Computed values

crystal; space group; case; functional; remark; E_f [eV atom⁻¹]
TiNb2Si3Ge3; C2; -; PET-OMat-S (machine-learned potential); -; -0.43
C1 N2 Si3 W6; P2; -; DFT-HSE06; -; 0.08
Fe4 Ge2 Hf1; P4₂/mnm; -; DFT-PBEsol; -; -0.33
Ti2NbIn; Fm-3m; -; DFT-PBEsol; -; -0.14
Al1 N1 Y3; Cmcm; -; r2SCAN+SOC; doubtful: it includes the strain energy of another functional's geometry; -0.97
Hf2 S3 Sn1 Te5 Ti1; Pm; -; r2SCAN+D3(BJ); -; -0.95
Ca2Sb2O7; Imma; -; DFT-PBEsol; -; -2.26
Ba1 F6 V1; R-3; -; DFT-HSE06; -; -3.56
Hf1 S4 Se4 Sn3; Cm; -; MACE-MPA-0+D3(BJ) (machine-learned potential); -; -0.72
trirutile-type Li₂GeF₆; -; -; DFT-PBEsol; -; -2.76
N2 Sc1 Zr1; R-3m; -; DFT-PBEsol; -; -2.04
Cu4 Ga1 In1 Zr10; Cmmm; -; DFT-PBEsol; -; -0.22
As1 Mn1 S4; C2/m; two-dimensional (2D) nanosheet, 1 ML; rVV10; -; -0.34
Mn1 S2; P6₃mc; two-dimensional (2D) nanosheet, 1 ML; DFT (LDA); doubtful: it includes the strain energy of another functional's geometry; -0.56
S3 Sb6 Se2 Te4; Cm; -; vdW-DF3-opt1; doubtful: it includes the strain energy of another functional's geometry; -0.21
Pb3Sn2SeTe4; I4/mmm; -; DFT-HSE06; doubtful: it includes the strain energy of another functional's geometry; -0.40
Ba1 Hf2 O6 Sr1; Pm; -; DFT-HSE06; -; -3.35
Nb7 P8 Ta1; Cmm2; -; DFT-r2SCAN; -; -1.10
Cd2 Cu4 Hf1 S8 Sn1; Amm2; -; MACE-MPA-0 (machine-learned potential); -; -0.59
BaAl2Ga2O7; P63/m; -; MACE-MPA-0 (machine-learned potential); -; -2.68
Ir1 P1 Zr2; P2₁/m; -; BEEF-vdW; doubtful: it includes the strain energy of another functional's geometry; -1.05
Ba2La4As3N2; I4/mmm; -; PET-MAD-S 1.6 (machine-learned potential); -; -1.53
Al3 Co1 Ru2; I4/mmm; -; DFT-r2SCAN; -; -0.66
Hf3Se4; C2/m; -; DFT-r2SCAN; -; -1.35
Al4 Ir2 Rh1; P2/m; -; DFT-PBEsol; -; -0.82
As3 La1 Sb3 Y5; Cm; -; PET-OMAD-S (machine-learned potential); -; -1.34
Ag2 Fe5 Ni1 Pt2; Pmm2; -; PET-OMat-S (machine-learned potential); -; 0.06
Sc3ZnGa3Ge2; P-62m; -; DFT-HSE06; doubtful: it includes the strain energy of another functional's geometry; -0.58
Ga1 O2 Pd1; P6₃/mmc; -; DFT-r2SCAN; -; -1.46
Cd2 Hg1 Se2 Te1; P3m1; -; DFT-r2SCAN; -; -0.54
In2 Mg3 Ni2; R-3m; -; rev-vdW-DF2; doubtful: it includes the strain energy of another functional's geometry; -0.18
Pt4 Rh1 V3; Amm2; -; BEEF-vdW; doubtful: it includes the strain energy of another functional's geometry; -0.44